First-principles data

Cr2NiPd9 (P4/mmm) by r²SCAN (remark: metallic, and in good metals electrons carry most of the heat) → Pugh's ductility index (B/G) 2.86, longitudinal sound velocity 4.87 km/s, transverse elastic wave velocity vt 2.38 km/s, Debye sound velocity vD 2.67 km/s, ΘD 326 K, theoretical minimum κL 0.90 W m⁻¹ K⁻¹